Calculated properties

formula  symmetry  system  theory  remark  result
fluorite-type PtSn$_2$  No. 225  point defect $\mathrm{Sb_{Pt}}$, on 1 of 8 sublattice sites  HSE12s  doubtful  density of states within about 0.4 eV of the Fermi energy 0.416 states/eV per atom
HfZr2TaSe8  C2/m  -  rVV10  -  density of states within about 0.4 eV of the Fermi energy 0.329 states/eV per atom
orthorhombic ordered Hf$_{0.75}$Ti$_{0.25}$Bi  No. 59  neutral point defect $\mathrm{v_{Hf}}$ (next to 5 Bi, 3 Hf and 1 Ti), 32-atom supercell  r2SCAN+D3(BJ)  -  density of states within about 0.4 eV of the Fermi energy 0.709 states/eV per atom
monoclinic TaMo$_4$S$_6$Se$_4$  No. 8  point defect $\mathrm{P_{Se}}$ (site 2 of 4), on 1 of 8 sublattice sites  rVV10  -  density of states within about 0.4 eV of the Fermi energy 0.338 states/eV per atom
hexagonal CaZn$_2$  No. 194  point defect $\mathrm{Al_{Zn}}$ (6-fold site), on 1 of 24 sublattice sites  HSE06  -  density of states within about 0.4 eV of the Fermi energy 0.372 states/eV per atom
D022 vanadium trialuminide  -  point defect $\mathrm{Ta_{Al}}$ (site 2 of 2), on 1 of 27 sublattice sites  HISS  -  density of states within about 0.4 eV of the Fermi energy 0.185 states/eV per atom
triclinic V$_9$Te$_8$  No. 1  -  PBEsol  doubtful: the cells may differ in a second way, such as a distortion that only some of them made, so their differences needn't come from the stated change  density of states within about 0.4 eV of the Fermi energy 0.730 states/eV per atom
Ir2O2F3  C2/c  -  r²SCAN  -  density of states within about 0.4 eV of the Fermi energy 0.409 states/eV per atom
NbW6Mo5  Immm  -  PBEsol  -  density of states within about 0.4 eV of the Fermi energy 0.493 states/eV per atom
orthorhombic Ge$_5$Si$_4$C  No. 44  -  GFN1-xTB (tight binding)  -  density of states within about 0.4 eV of the Fermi energy 0.106 states/eV per atom
tetragonal Ta$_2$WAl  No. 123  -  HSEsol  -  density of states within about 0.4 eV of the Fermi energy 0.413 states/eV per atom; polycrystalline shear modulus in the Voigt-Reuss-Hill approximation 104.1 GPa; Young's modulus E in the Hill approximation 269.8 GPa; elastic modulus C$_{11}$ 312.9 GPa; elastic modulus C$_{12}$ 184.5 GPa; elastic modulus C$_{13}$ 154.0 GPa
triclinic InGaB$_2$As$_3$Sb  No. 1  -  OFR2  -  density of states within about 0.4 eV of the Fermi energy 0.109 states/eV per atom
rhombohedral YScSe$_2$  No. 166  point defect $\mathrm{S_{Se}}$, on 1 of 14 sublattice sites  r²SCAN  -  density of states within about 0.4 eV of the Fermi energy 0.503 states/eV per atom
Sc4SiTe3  P2/c  -  LDA  -  density of states within about 0.4 eV of the Fermi energy 0.474 states/eV per atom
monoclinic NbSi$_3$C$_4$  No. 6  -  LDA  -  density of states within about 0.4 eV of the Fermi energy 0.219 states/eV per atom
orthorhombic ZrTa$_5$C$_6$  No. 65  -  r²SCAN  -  density of states within about 0.4 eV of the Fermi energy 0.288 states/eV per atom
orthorhombic Mn$_5$Co$_3$  No. 65  neutral point defect $\mathrm{Co_{Mn}}$ (site 3 of 3), 32-atom supercell  PBEsol  doubtful  density of states within about 0.4 eV of the Fermi energy 0.993 states/eV per atom; spin polarisation in the vicinity of the Fermi level -13.69 %; net magnetic moment of the simulation cell (spin only) 3.84 Bohr magnetons; largest local magnetic moment (spin contribution) 1.944 Bohr magnetons
trigonal AgAl$_5$  No. 164  point defect $\mathrm{Ni_{Al}}$ (site 1 of 3), on 1 of 20 sublattice sites  TM  doubtful  density of states within about 0.4 eV of the Fermi energy 0.327 states/eV per atom
orthorhombic molybdenum diphosphide  No. 36  point defect $\mathrm{Rh_{Mo}}$, on 1 of 12 sublattice sites  SG4  doubtful: the average over energy may be far from the value at the Fermi level itself, and can even change the other way  density of states within about 0.4 eV of the Fermi energy 0.214 states/eV per atom
LaCoPdP2  Cmme  Pt substituting for Pd, 1 in 6  PBEsol  -  density of states within about 0.4 eV of the Fermi energy 0.459 states/eV per atom
tetragonal TiCuGeSi  No. 129  neutral point defect $\mathrm{Cu_{Si}}$, 32-atom supercell  r²SCAN  -  density of states within about 0.4 eV of the Fermi energy 0.458 states/eV per atom
VPt2Pd6  Fmmm  -  WC  -  density of states within about 0.4 eV of the Fermi energy 1.053 states/eV per atom
V2CrMn  Fm-3m  neutral N interstitial, 32-atom cell  HSE06  -  density of states within about 0.4 eV of the Fermi energy 0.474 states/eV per atom
Co3PdN  Pm-3m  Cu substituting for Pd, 1 in 8  HSEsol  -  density of states within about 0.4 eV of the Fermi energy 0.184 states/eV per atom; spin polarisation in the vicinity of the Fermi level -64.68 %; net magnetic moment of the simulation cell (spin only) 46.84 Bohr magnetons; largest local magnetic moment (spin contribution) 2.008 Bohr magnetons
tetragonal ZrPdAl$_5$  No. 123  -  PBEsol  -  density of states within about 0.4 eV of the Fermi energy 0.393 states/eV per atom
orthorhombic V$_2$W$_2$CN$_3$  No. 42  neutral point defect $\mathrm{Va_{W}}$, 24-atom supercell  OFR2  -  density of states within about 0.4 eV of the Fermi energy 0.296 states/eV per atom; spin polarisation in the vicinity of the Fermi level 10.30 %; net magnetic moment of the simulation cell (spin only) 1.647 Bohr magnetons; largest local magnetic moment (spin contribution) 0.599 Bohr magnetons
cubic Ni$_6$In$_2$C  No. 225  neutral point defect $\mathrm{v_{C}}$, 36-atom supercell  LDA  -  density of states within about 0.4 eV of the Fermi energy 0.514 states/eV per atom
hexagonal Sc$_4$InN$_3$  No. 194  neutral point defect $\mathrm{v_{N}}$ (site 2 of 2), 48-atom supercell  PBEsol  -  density of states within about 0.4 eV of the Fermi energy 0.316 states/eV per atom
IrCuAl2  Cmme  Cd substituting for Al (12-fold site), 1 in 24  PBEsol  -  density of states within about 0.4 eV of the Fermi energy 0.065 states/eV per atom
tetragonal PtNi$_3$Al$_4$  No. 139  neutral point defect $\mathrm{Ni_{Pt}}$, 32-atom supercell  r²SCAN  -  density of states within about 0.4 eV of the Fermi energy 0.418 states/eV per atom
tetragonal V$_4$CrCo  No. 123  neutral point defect $\mathrm{O_{i}}$, 24-atom supercell  HSE06  -  density of states within about 0.4 eV of the Fermi energy 0.598 states/eV per atom
Ti2In5  P4/mbm  Ru substituting for In (site 2 of 2), 1 in 20  PBEsol  -  density of states within about 0.4 eV of the Fermi energy 0.706 states/eV per atom